First-principles data

When MgCo2In5 (space group P42/m) is calculated with r²SCAN, the spontaneous magnetization is 0.072 T and the spin polarization of the density of states at the Fermi level is 81 %. We ran HSE on potassium metaphosphate (space group No. 14) and found that its calculated E$_{g}$^dir is 7.04 eV and its calculated band gap with SOC is 7.04 eV. We ran r²SCAN on MgAg12In3 (space group P4/mmm) and found that its shortest Ag–Ag bond length is 2.90 angstrom, its nearest-neighbour bond length d(Mg–Ag) is 2.90 angstrom and its nearest-neighbour bond length d(Ag–In) is 2.94 angstrom. We ran r2SCAN+rVV10 on NpTl$_{2}$Cl$_{4}$F$_{2}$ (space group No. 12) and found that its valence-band effective DOS at 300 K is 1.1e+21 per cm³, its energy separation to the next valence band of the same spin is 0.00 eV and its ΔE to VB top of opposite spin is 0.96 eV. When Bi$_{2}$Sr$_{2}$Se$_{5}$ (space group No. 164) is calculated with r²SCAN, the non-SOC r2SCAN band gap is 0.99 eV. When Au$_{4}$Sc$_{3}$Si$_{2}$ (space group No. 12) is calculated with r²SCAN, the stiffness coefficient c$_{44}$ is 51.2 GPa, the stiffness coefficient c$_{55}$ is 61.0 GPa, the stiffness coefficient c$_{66}$ is 50.4 GPa, the stiffness coefficient c$_{15}$ is -23.3 GPa, the stiffness coefficient c$_{25}$ is -28.1 GPa and the stiffness coefficient c$_{35}$ is -25.1 GPa. We ran r2SCAN+SOC on Ti5Co4Ag (space group P4/mmm) and found that its spin magnetization is 0.39 T. When cesium arsenic bromide (space group No. 164) is calculated with r2SCAN+rVV10, the V$_{zz}$ at the As nucleus is -3.01 ×10²¹ V/m², the arsenic electric field gradient (EFG) asymmetry parameter is 0.00, the unsigned quadrupole coupling constant (QCC) of As is 22.7 MHz and the highest ν$_{NQR}$(As) is 11.3 MHz. We ran r2SCAN+U on KCuFe(PO4)2 (space group P21/c) and found that its maximum sphere-projected spin moment is 4.04 μ_B and its energy change from the most favourable altermagnetic order to the most favourable competing order is -5.1 meV per magnetic atom. When AlAu$_{6}$La (space group No. 123) is calculated with r²SCAN, the nearest-neighbour bond length d(Au–Al) is 2.59 angstrom, the shortest Au–Au bond length is 2.67 angstrom and the nearest-neighbour bond length d(La–Au) is 3.21 angstrom. We ran r2SCAN+U on titanium(III) oxyfluoride (space group No. 10) and found that its average volume per atom is 11 A^3/atom. We ran r²SCAN on Sn$_{2}$PtLa (space group No. 63) and found that its average volume per atom is 25 A^3/atom. When SnLa$_{3}$Na$_{3}$S$_{8}$ (space group No. 166) is calculated with r2SCAN+rVV10, the valence-band separation E$_{v1}$ − E$_{v2}$ is 0.00 eV. When FeCuSr$_{2}$O$_{6}$ (space group No. 225) is calculated with r2SCAN+U, the net spin moment is 0.0 μ_B/atom. When Sr4SBr6 (space group P42/nmc) is calculated with r2SCAN+rVV10, the electron effective mass for density of states calculations is 0.36 m_e, the effective DOS N$_{c}$ (T = 300 K) is 5.4e+18 per cm³, the spacing of the two lowest CBs is 0.75 eV, the hole effective mass is 23 m_e, the DOS effective mass m*$_{DOS}$ (holes) is 18 m_e and the valence-band effective DOS at 300 K is 1.9e+21 per cm³. When SnPtRuMg (space group No. 47) is calculated with r²SCAN, the nearest-neighbour bond length d(Mg–Pt) is 2.73 angstrom and the nearest-neighbour bond length d(Ru–Sn) is 2.73 angstrom. When KLaPuCl6 (space group P-31c) is calculated with r2SCAN+rVV10, the Pu spin moment magnitude (with SOC) is 5.15 μ_B and the spin contribution to the total magnetic moment with SOC is 5.85 μB per formula unit. We ran r2SCAN+rVV10 on TaTlS$_{4}$ (space group No. 15) and found that its average volume per atom is 25 A^3/atom. When NpNaK$_{2}$Se$_{4}$ (space group No. 10) is calculated with r2SCAN+rVV10, the m$_{h}$* along b is 1.9 m_e and the effective mass of holes at an angle of 6° to [101] is 26 m_e. When Sn$_{4}$CuCo (space group No. 123) is calculated with r²SCAN, the stiffness coefficient c$_{11}$ is 124 GPa, the stiffness coefficient c$_{12}$ is 67.4 GPa, the stiffness coefficient c$_{13}$ is 47.3 GPa, the stiffness coefficient c$_{33}$ is 135 GPa, the stiffness coefficient c$_{44}$ is 31.6 GPa and the stiffness coefficient c$_{66}$ is 44.9 GPa. We ran r2SCAN+rVV10 on ZrAgRbTe$_{2}$S (space group No. 11) and found that its average volume per atom is 29 A^3/atom. When Ba2MgAgZn2 (space group Ibam) is calculated with r²SCAN, the unsigned quadrupole coupling constant (QCC) of Zn is 5.01 MHz and the highest ν$_{NQR}$(Zn) is 1.48 MHz. We ran r²SCAN on ZnSrGe (space group No. 194) and found that its unsigned quadrupole coupling constant (QCC) of Ge is 6.40 MHz and its highest ν$_{NQR}$(Ge) is 1.07 MHz. When GaIn$_{9}$Ca$_{2}$ (space group No. 123) is calculated with r²SCAN, the σ$_{abs}$/V for a small spherical nanoparticle in water at λ = 400–700 nm is 7.3 μm²/μm³ and the σ$_{abs}$/V for a small spherical nanoparticle in water at λ = 700–1350 nm is 1.3 μm²/μm³.